Relaxed structures from a DFT study of In on Ge's site next to a vacancy of Ge in Ge (Fd-3m); at the measured lattice

They can include metastable forms, forms that only their symmetry keeps from distorting, and reference structures, such as a clean host or a free molecule. Many lattices were held, and may come from another functional. Learned potentials proposed many of the starting structures, and made any amorphous part.

A supercell with the defect (214 Ge and 1 In atoms, net moment 1 μB), relaxed in HSE06:
215
Lattice="-16.9712 0.0001 0 -0.0001 16.9732 0 0 0 -16.9735" pbc="T T T"
Ge -16.267 0.709 -16.265
Ge -10.6 0.699 -16.267
Ge -4.947 0.705 -16.264
Ge -7.782 3.533 -16.263
Ge -2.13 3.547 -16.258
Ge -13.464 3.562 -16.261
Ge -10.611 6.367 -16.263
Ge -4.965 6.366 -16.275
Ge -13.449 9.202 -16.258
Ge -7.763 9.182 -16.267
Ge -4.806 11.887 -16.277
Ge -16.268 12.042 -16.279
Ge -10.604 12.015 -16.263
Ge -7.733 14.805 -16.272
Ge -2.114 14.84 -16.273
Ge -13.431 14.854 -16.265
Ge -16.356 6.458 -16.236
In -2.825 9.9 -15.563
Ge -12.028 2.13 -14.851
Ge -6.362 2.121 -14.853
Ge -0.711 2.124 -14.854
Ge -9.197 4.949 -14.853
Ge -12.025 7.788 -14.854
Ge -14.866 10.621 -14.851
Ge -9.18 10.6 -14.86
Ge -6.272 13.344 -14.883
Ge -12.017 13.436 -14.855
Ge -9.164 16.241 -14.857
Ge -14.847 16.268 -14.855
Ge -3.527 16.255 -14.861
Ge -14.895 4.997 -14.846
Ge -3.542 4.963 -14.845
Ge -6.36 7.76 -14.841
Ge -0.849 7.914 -14.841
Ge -0.693 13.435 -14.844
Ge -4.791 9.192 -13.597
Ge -2.112 11.889 -13.579
Ge -7.738 11.996 -13.453
Ge -4.932 14.819 -13.455
Ge -13.43 0.704 -13.438
Ge -7.769 0.694 -13.441
Ge -2.124 0.705 -13.44
Ge -16.266 3.536 -13.437
Ge -10.606 3.532 -13.438
Ge -4.951 3.536 -13.436
Ge -13.437 6.369 -13.439
Ge -7.787 6.357 -13.433
Ge -2.114 6.366 -13.422
Ge -16.266 9.195 -13.426
Ge -10.601 9.192 -13.441
Ge -13.433 12.021 -13.439
Ge -10.59 14.837 -13.441
Ge -16.255 14.862 -13.428
Ge -6.268 10.555 -12.119
Ge -3.505 13.345 -12.114
Ge -14.845 2.12 -12.023
Ge -9.187 2.114 -12.028
Ge -3.535 2.12 -12.025
Ge -12.019 4.949 -12.023
Ge -6.365 4.949 -12.022
Ge -0.699 4.94 -12.014
Ge -14.843 7.771 -12.017
Ge -9.189 7.778 -12.025
Ge -3.548 7.761 -12.028
Ge -12.015 10.607 -12.028
Ge -0.697 10.608 -12.026
Ge -14.845 13.436 -12.025
Ge -9.163 13.418 -12.04
Ge -6.349 16.244 -12.038
Ge -12.008 16.259 -12.029
Ge -0.708 16.266 -12.025
Ge -7.732 9.191 -10.655
Ge -2.115 14.806 -10.653
Ge -16.264 0.709 -10.603
Ge -10.603 0.705 -10.61
Ge -4.946 0.694 -10.618
Ge -13.437 3.539 -10.604
Ge -7.778 3.53 -10.609
Ge -2.124 3.533 -10.604
Ge -16.266 6.367 -10.603
Ge -10.608 6.367 -10.606
Ge -4.954 6.356 -10.6
Ge -13.432 9.2 -10.606
Ge -2.12 9.182 -10.624
Ge -16.259 12.033 -10.602
Ge -10.589 12.016 -10.619
Ge -4.934 11.996 -10.649
Ge -7.769 14.842 -10.617
Ge -13.427 14.851 -10.609
Ge -12.019 2.12 -9.195
Ge -6.36 2.114 -9.201
Ge -0.707 2.124 -9.188
Ge -9.192 4.948 -9.195
Ge -3.534 4.949 -9.19
Ge -14.85 4.952 -9.185
Ge -12.022 7.776 -9.188
Ge -6.363 7.778 -9.198
Ge -0.709 7.781 -9.192
Ge -14.848 10.602 -9.192
Ge -9.163 10.596 -9.223
Ge -3.528 10.6 -9.208
Ge -12.008 13.429 -9.203
Ge -6.347 13.418 -9.223
Ge -0.708 13.434 -9.194
Ge -3.531 16.241 -9.222
Ge -14.847 16.263 -9.195
Ge -9.185 16.258 -9.203
Ge -13.437 0.71 -7.777
Ge -7.777 0.705 -7.783
Ge -2.12 0.7 -7.786
Ge -16.27 3.543 -7.766
Ge -10.609 3.539 -7.777
Ge -4.95 3.531 -7.78
Ge -13.444 6.373 -7.766
Ge -7.781 6.368 -7.779
Ge -2.124 6.367 -7.775
Ge -16.269 9.195 -7.773
Ge -10.599 9.203 -7.787
Ge -4.946 9.192 -7.785
Ge -13.43 12.027 -7.781
Ge -7.768 12.016 -7.797
Ge -2.125 12.015 -7.783
Ge -4.946 14.838 -7.796
Ge -16.265 14.855 -7.778
Ge -10.603 14.851 -7.783
Ge -14.851 2.125 -6.361
Ge -9.193 2.119 -6.368
Ge -3.537 2.13 -6.359
Ge -6.364 4.949 -6.367
Ge -12.026 4.952 -6.361
Ge -9.199 7.776 -6.365
Ge -3.533 7.787 -6.362
Ge -12.028 10.6 -6.359
Ge -6.359 10.608 -6.372
Ge -0.711 10.61 -6.36
Ge -14.847 13.436 -6.367
Ge -9.184 13.429 -6.378
Ge -3.534 13.436 -6.37
Ge -12.019 16.264 -6.367
Ge -6.358 16.259 -6.378
Ge -0.707 16.271 -6.365
Ge -0.711 4.964 -6.349
Ge -14.86 7.786 -6.348
Ge -4.95 0.705 -4.956
Ge -4.949 6.369 -4.95
Ge -7.78 9.2 -4.954
Ge -10.605 12.026 -4.956
Ge -4.948 12.021 -4.952
Ge -7.778 14.851 -4.959
Ge -2.123 14.854 -4.956
Ge -16.268 0.716 -4.945
Ge -10.609 0.71 -4.949
Ge -13.444 3.544 -4.942
Ge -7.782 3.539 -4.949
Ge -2.127 3.561 -4.923
Ge -16.281 6.384 -4.922
Ge -10.62 6.373 -4.942
Ge -13.463 9.207 -4.923
Ge -2.129 9.202 -4.937
Ge -16.266 12.024 -4.948
Ge -13.437 14.856 -4.95
Ge -12.025 2.125 -3.535
Ge -6.364 2.12 -3.541
Ge -0.711 2.135 -3.527
Ge -14.86 4.961 -3.527
Ge -9.202 4.952 -3.535
Ge -3.542 4.996 -3.492
Ge -12.039 7.786 -3.526
Ge -6.37 7.77 -3.544
Ge -0.723 7.805 -3.496
Ge -14.895 10.612 -3.491
Ge -9.196 10.602 -3.538
Ge -3.537 10.621 -3.521
Ge -12.02 13.436 -3.539
Ge -6.363 13.436 -3.541
Ge -0.703 13.446 -3.546
Ge -14.85 16.273 -3.536
Ge -9.192 16.264 -3.539
Ge -3.533 16.269 -3.541
Ge -13.442 0.716 -2.117
Ge -7.784 0.709 -2.121
Ge -2.122 0.709 -2.119
Ge -10.62 3.544 -2.115
Ge -4.95 3.535 -2.119
Ge -16.279 3.559 -2.106
Ge -13.465 6.385 -2.103
Ge -7.783 6.367 -2.119
Ge -10.613 9.195 -2.116
Ge -4.96 9.194 -2.12
Ge -13.439 12.024 -2.119
Ge -7.785 12.032 -2.128
Ge -2.109 12.042 -2.119
Ge -16.263 14.854 -2.122
Ge -10.609 14.854 -2.121
Ge -4.959 14.862 -2.131
Ge -2.153 6.457 -2.031
Ge -16.357 9.245 -2.029
Ge -14.86 2.135 -0.704
Ge -9.199 2.125 -0.707
Ge -3.533 2.124 -0.704
Ge -6.373 4.94 -0.716
Ge -12.038 4.965 -0.703
Ge -0.725 4.984 -0.69
Ge -14.89 7.806 -0.692
Ge -9.195 7.781 -0.706
Ge -12.027 10.61 -0.703
Ge -6.362 10.607 -0.719
Ge -14.841 13.446 -0.712
Ge -9.192 13.434 -0.706
Ge -3.543 13.436 -0.723
Ge -12.021 16.271 -0.707
Ge -6.363 16.267 -0.707
Ge -0.706 16.266 -0.709
Ge -3.545 7.912 -0.567
Ge -0.861 10.611 -0.553
